Computed values

We ran r2SCAN on Sr3SbO6 (space group No. 148) and found that its heat of formation is -2.44 eV/atom.
When Cu3Sn4 (space group No. 166) is calculated with r2SCAN, the CIE L* is 91, the CIE 1976 a* coordinate is -1, the b* coordinate in CIELAB colour space is 3 and the CIELAB chroma C* is 3.
We ran r2SCAN on the Mössbauer signal from 155Gd nuclei in Gd3Mg3TlIn2 (space group No. 189) and found that its Gd isomer shift relative to the SmPd3 source is 0.45 mm/s.
We ran r2SCAN on BaNi2Cu (space group No. 166) and found that its unscreened Drude ħω_p is 4.36 eV, its smallest principal Drude plasma energy ħω_p is 2.03 eV, its energy of the lowest-lying plasmon is 16.75 eV, its negative of the ratio of the real to the imaginary part of the permittivity at 633 nm is 0.25, its total solar absorptance of an opaque surface is 44 % and its visible light transmittance of a 10 nm film is 36 %.
When PaTcPO (space group No. 129) is calculated with r2SCAN, the occupation n_6d per Pa atom is 2.1, the protactinium 6d band centre (filled states only, Fermi level at zero) is -4.75 eV, the occupation n_5f per Pa atom is 1.8, the protactinium 5f band centre (filled states only, Fermi level at zero) is -1.92 eV, the occupation n_4d per Tc atom is 6.3 and the technetium 4d band centre (filled states only, Fermi level at zero) is -2.72 eV.
When KN2SO2F5 (space group No. 11) is calculated with r²SCAN+rVV10, the electron effective mass m* (in-plane) is 3.1 m_0, the electron DOS effective mass is 6.0 m_0, the electron effective density of states (Nc) at 300 K is 3.7e+20 per cm³, the energy separation to the next conduction band is 0.00 eV, the effective mass of holes is 15 m_0 and the hole eff. mass (in-plane) is 10 m_0.
We ran r2SCAN on Cr2GeC (space group No. 166) and found that its intensity reflection coefficient at 450 nm is 50 %, its intensity reflection coefficient at 550 nm is 52 %, its intensity reflection coefficient at 633 nm is 57 % and its intensity reflection coefficient at 650 nm is 58 %.
When C10H10F4N3NbO (space group Cc) is calculated with r²SCAN+rVV10, the Nb-site Vzz is 5.02 ×10²¹ V/m², the electric field gradient asymmetry η at the niobium nucleus is 0.80, the magnitude of the Nb quadrupole coupling constant is 38.9 MHz, the highest ν_NQR(Nb) is 6.13 MHz, the O-site Vzz is -0.87 ×10²¹ V/m² and the electric field gradient asymmetry η at the oxygen nucleus is 0.68.